Simulation summary

orthorhombic Cs2SrGeO4 [Pmn21, orthorhombic] | r2SCAN meta-GGA | V/N: 22 Å³/atom
orthorhombic KHoTi2O6 [Pmc21, orthorhombic] | r2SCAN meta-GGA | maximum thickness-extensional electromechanical coupling k_t²: 24.5 % | maximum longitudinal piezoelectric strain coefficient: 33.6 pC/N | largest e_33 over all crystal orientations: 4.82 C/m2 | maximum e31,f: 3.34 C/m2 | g_33,max: 65.0 mV m/N | maximum energy harvesting figure of merit e31,f²/ε: 20.8 GPa
rhombohedral FeScGa2O6 [R3, rhombohedral] | r2SCAN+U | V/N: 10 Å³/atom
monoclinic LiMgBO3 [C2/c, monoclinic] | GW (G0W0@r2SCAN) | theoretical bandgap energy: 8.4 eV